1. trigonal Mg$_{2}$Mn$_{2}$Ta$_{2}$O$_{9}$ in #165: r²SCAN+U O c-axis RMS displacement at 298 K 0.080 angstrom, u$_{rms}$,⊥c(O, 298 K) 0.074 angstrom
2. melilite-type Ba$_{2}$MgGe$_{2}$O$_{7}$: r²SCAN Ba c-axis RMS displacement at 298 K 0.091 angstrom, u$_{rms}$,⊥c(Ba, 298 K) 0.093 angstrom, Mg c-axis RMS displacement at 298 K 0.092 angstrom, u$_{rms}$,⊥c(Mg, 298 K) 0.080 angstrom, Ge c-axis RMS displacement at 298 K 0.074 angstrom, u$_{rms}$,⊥c(Ge, 298 K) 0.077 angstrom
3. Cu3Cr8SnS16 in R3m: r²SCAN S c-axis RMS displacement at 298 K 0.080 angstrom, u$_{rms}$,⊥c(S, 298 K) 0.080 angstrom
4. triclinic Sr$_{2}$P$_{2}$TeO$_{9}$ in #2: r²SCAN rms displacement of Sr along the a axis at 298 K 0.103 angstrom, rms vibrational amplitude of Sr in the b direction at 298 K 0.099 angstrom, Sr c-axis RMS displacement at 298 K 0.101 angstrom, rms displacement of P along the a axis at 298 K 0.082 angstrom, rms vibrational amplitude of P in the b direction at 298 K 0.084 angstrom, P c-axis RMS displacement at 298 K 0.079 angstrom
5. GaAlSb2 in R3m: r²SCAN+rVV10 Ga c-axis RMS displacement at 298 K 0.107 angstrom, u$_{rms}$,⊥c(Ga, 298 K) 0.107 angstrom, Al c-axis RMS displacement at 298 K 0.104 angstrom, u$_{rms}$,⊥c(Al, 298 K) 0.106 angstrom, Sb c-axis RMS displacement at 298 K 0.098 angstrom, u$_{rms}$,⊥c(Sb, 298 K) 0.099 angstrom
6. MnPtSe4 in C2/m: r²SCAN+rVV10 rms displacement of Se along the a axis at 298 K 0.106 angstrom, rms vibrational amplitude of Se in the b direction at 298 K 0.089 angstrom, Se c-axis RMS displacement at 298 K 0.090 angstrom
7. Sr2O(CN2) in R-3m: r²SCAN Sr c-axis RMS displacement at 298 K 0.094 angstrom, u$_{rms}$,⊥c(Sr, 298 K) 0.095 angstrom, C c-axis RMS displacement at 298 K 0.086 angstrom, u$_{rms}$,⊥c(C, 298 K) 0.098 angstrom, O c-axis RMS displacement at 298 K 0.098 angstrom, u$_{rms}$,⊥c(O, 298 K) 0.105 angstrom
8. hexagonal Co$_{2}$Al$_{5}$ in #194: r²SCAN Co c-axis RMS displacement at 298 K 0.060 angstrom, u$_{rms}$,⊥c(Co, 298 K) 0.064 angstrom, Al c-axis RMS displacement at 298 K 0.078 angstrom, u$_{rms}$,⊥c(Al, 298 K) 0.073 angstrom
9. tetragonal YScV$_{2}$O$_{8}$ in #119: r²SCAN Y c-axis RMS displacement at 298 K 0.075 angstrom, u$_{rms}$,⊥c(Y, 298 K) 0.071 angstrom, Sc c-axis RMS displacement at 298 K 0.087 angstrom, u$_{rms}$,⊥c(Sc, 298 K) 0.082 angstrom, V c-axis RMS displacement at 298 K 0.071 angstrom, u$_{rms}$,⊥c(V, 298 K) 0.072 angstrom
10. trigonal BiTiSbO$_{6}$ in #149: r²SCAN O c-axis RMS displacement at 298 K 0.089 angstrom, u$_{rms}$,⊥c(O, 298 K) 0.083 angstrom
11. monoclinic Ca$_{6}$Se$_{5}$ in #12: r²SCAN+rVV10 rms displacement of Ca along the a axis at 298 K 0.102 angstrom, rms vibrational amplitude of Ca in the b direction at 298 K 0.102 angstrom, Ca c-axis RMS displacement at 298 K 0.102 angstrom, rms displacement of Se along the a axis at 298 K 0.094 angstrom, rms vibrational amplitude of Se in the b direction at 298 K 0.093 angstrom, Se c-axis RMS displacement at 298 K 0.094 angstrom
12. monoclinic K$_{2}$FeF$_{5}$ in #12: r²SCAN+U rms displacement of F along the a axis at 298 K 0.132 angstrom, rms vibrational amplitude of F in the b direction at 298 K 0.141 angstrom, F c-axis RMS displacement at 298 K 0.137 angstrom
13. orthorhombic YCuO$_{3}$ in #57: r²SCAN rms displacement of Y along the a axis at 298 K 0.064 angstrom, rms vibrational amplitude of Y in the b direction at 298 K 0.070 angstrom, Y c-axis RMS displacement at 298 K 0.062 angstrom, rms displacement of Cu along the a axis at 298 K 0.074 angstrom, rms vibrational amplitude of Cu in the b direction at 298 K 0.061 angstrom, Cu c-axis RMS displacement at 298 K 0.056 angstrom
14. orthorhombic YMgO(BO$_{3}$) in #62: r²SCAN rms displacement of Y along the a axis at 298 K 0.068 angstrom, rms vibrational amplitude of Y in the b direction at 298 K 0.062 angstrom, Y c-axis RMS displacement at 298 K 0.070 angstrom, rms displacement of Mg along the a axis at 298 K 0.101 angstrom, rms vibrational amplitude of Mg in the b direction at 298 K 0.114 angstrom, Mg c-axis RMS displacement at 298 K 0.087 angstrom
15. Ba2CaCuGa2F14 in C2/c: r²SCAN rms displacement of Cu along the a axis at 298 K 0.097 angstrom, rms vibrational amplitude of Cu in the b direction at 298 K 0.089 angstrom, Cu c-axis RMS displacement at 298 K 0.082 angstrom, rms displacement of Ga along the a axis at 298 K 0.084 angstrom, rms vibrational amplitude of Ga in the b direction at 298 K 0.080 angstrom, Ga c-axis RMS displacement at 298 K 0.083 angstrom
16. monoclinic GeSi$_{2}$Se$_{6}$ in #15: r²SCAN+rVV10 rms displacement of Ge along the a axis at 298 K 0.101 angstrom, rms vibrational amplitude of Ge in the b direction at 298 K 0.105 angstrom, Ge c-axis RMS displacement at 298 K 0.118 angstrom, rms displacement of Si along the a axis at 298 K 0.103 angstrom, rms vibrational amplitude of Si in the b direction at 298 K 0.101 angstrom, Si c-axis RMS displacement at 298 K 0.102 angstrom
17. Cr2NiB2 in Immm: r²SCAN rms displacement of B along the a axis at 298 K 0.060 angstrom, rms vibrational amplitude of B in the b direction at 298 K 0.063 angstrom, B c-axis RMS displacement at 298 K 0.076 angstrom
18. ScGeNbO6 in P42nm: r²SCAN O c-axis RMS displacement at 298 K 0.068 angstrom, u$_{rms}$,⊥c(O, 298 K) 0.074 angstrom
19. triclinic ordered BaSe$_{1.5}$S$_{0.5}$ in #1: r²SCAN+rVV10 rms displacement of S along the a axis at 298 K 0.141 angstrom, rms vibrational amplitude of S in the b direction at 298 K 0.129 angstrom, S c-axis RMS displacement at 298 K 0.137 angstrom
20. monoclinic NaLaCoWO$_{6}$ in #4: r²SCAN+U rms displacement of Co along the a axis at 298 K 0.068 angstrom, rms vibrational amplitude of Co in the b direction at 298 K 0.070 angstrom, Co c-axis RMS displacement at 298 K 0.070 angstrom, rms displacement of W along the a axis at 298 K 0.059 angstrom, rms vibrational amplitude of W in the b direction at 298 K 0.060 angstrom, W c-axis RMS displacement at 298 K 0.061 angstrom
21. monoclinic Ba$_{2}$YFeO$_{5}$ in #14: r²SCAN+U rms displacement of Fe along the a axis at 298 K 0.071 angstrom, rms vibrational amplitude of Fe in the b direction at 298 K 0.071 angstrom, Fe c-axis RMS displacement at 298 K 0.077 angstrom, rms displacement of O along the a axis at 298 K 0.104 angstrom, rms vibrational amplitude of O in the b direction at 298 K 0.113 angstrom, O c-axis RMS displacement at 298 K 0.108 angstrom
22. Pt2VS6 in P-1: r²SCAN+rVV10 rms displacement of Pt along the a axis at 298 K 0.105 angstrom, rms vibrational amplitude of Pt in the b direction at 298 K 0.068 angstrom, Pt c-axis RMS displacement at 298 K 0.072 angstrom, rms displacement of V along the a axis at 298 K 0.122 angstrom, rms vibrational amplitude of V in the b direction at 298 K 0.115 angstrom, V c-axis RMS displacement at 298 K 0.084 angstrom
23. rhombohedral ordered Ga$_{0.5}$Al$_{1.5}$O$_{3}$ in #148: r²SCAN Ga c-axis RMS displacement at 298 K 0.055 angstrom, u$_{rms}$,⊥c(Ga, 298 K) 0.053 angstrom, Al c-axis RMS displacement at 298 K 0.056 angstrom, u$_{rms}$,⊥c(Al, 298 K) 0.054 angstrom, O c-axis RMS displacement at 298 K 0.061 angstrom, u$_{rms}$,⊥c(O, 298 K) 0.058 angstrom
24. ZnMnWO6 in P42nm: r²SCAN+U O c-axis RMS displacement at 298 K 0.068 angstrom, u$_{rms}$,⊥c(O, 298 K) 0.074 angstrom
25. rhombohedral AlCr$_{2}$VO$_{6}$ in #146: r²SCAN+U Al c-axis RMS displacement at 298 K 0.058 angstrom, u$_{rms}$,⊥c(Al, 298 K) 0.056 angstrom, Cr c-axis RMS displacement at 298 K 0.052 angstrom, u$_{rms}$,⊥c(Cr, 298 K) 0.051 angstrom, V c-axis RMS displacement at 298 K 0.055 angstrom, u$_{rms}$,⊥c(V, 298 K) 0.053 angstrom
26. trigonal Li$_{2}$Nb$_{2}$SeS$_{3}$ in #156: r²SCAN Li c-axis RMS displacement at 298 K 0.123 angstrom, u$_{rms}$,⊥c(Li, 298 K) 0.136 angstrom, Nb c-axis RMS displacement at 298 K 0.061 angstrom, u$_{rms}$,⊥c(Nb, 298 K) 0.062 angstrom, Se c-axis RMS displacement at 298 K 0.068 angstrom, u$_{rms}$,⊥c(Se, 298 K) 0.071 angstrom
27. triclinic ZnFe(CO$_{3}$)$_{2}$ in #2: r²SCAN+U rms displacement of Zn along the a axis at 298 K 0.082 angstrom, rms vibrational amplitude of Zn in the b direction at 298 K 0.081 angstrom, Zn c-axis RMS displacement at 298 K 0.087 angstrom, rms displacement of Fe along the a axis at 298 K 0.076 angstrom, rms vibrational amplitude of Fe in the b direction at 298 K 0.076 angstrom, Fe c-axis RMS displacement at 298 K 0.082 angstrom
28. monoclinic BaIn$_{2}$P$_{2}$ in #11: r²SCAN+rVV10 rms displacement of P along the a axis at 298 K 0.100 angstrom, rms vibrational amplitude of P in the b direction at 298 K 0.089 angstrom, P c-axis RMS displacement at 298 K 0.098 angstrom
29. orthorhombic MgScMoO$_{4}$ in #74: r²SCAN+U rms displacement of Mg along the a axis at 298 K 0.073 angstrom, rms vibrational amplitude of Mg in the b direction at 298 K 0.072 angstrom, Mg c-axis RMS displacement at 298 K 0.072 angstrom, rms displacement of Sc along the a axis at 298 K 0.061 angstrom, rms vibrational amplitude of Sc in the b direction at 298 K 0.071 angstrom, Sc c-axis RMS displacement at 298 K 0.067 angstrom
30. orthorhombic CaCTeO$_{5}$ in #61: r²SCAN rms displacement of Te along the a axis at 298 K 0.082 angstrom, rms vibrational amplitude of Te in the b direction at 298 K 0.083 angstrom, Te c-axis RMS displacement at 298 K 0.080 angstrom, rms displacement of O along the a axis at 298 K 0.118 angstrom, rms vibrational amplitude of O in the b direction at 298 K 0.099 angstrom, O c-axis RMS displacement at 298 K 0.099 angstrom
31. huntite-type gadolinium chromium borate: r²SCAN+U O c-axis RMS displacement at 298 K 0.090 angstrom, u$_{rms}$,⊥c(O, 298 K) 0.076 angstrom
32. orthorhombic titanium(II) selenide (TiSe) in #62: r²SCAN rms displacement of Ti along the a axis at 298 K 0.067 angstrom, rms vibrational amplitude of Ti in the b direction at 298 K 0.081 angstrom, Ti c-axis RMS displacement at 298 K 0.074 angstrom, rms displacement of Se along the a axis at 298 K 0.072 angstrom, rms vibrational amplitude of Se in the b direction at 298 K 0.067 angstrom, Se c-axis RMS displacement at 298 K 0.072 angstrom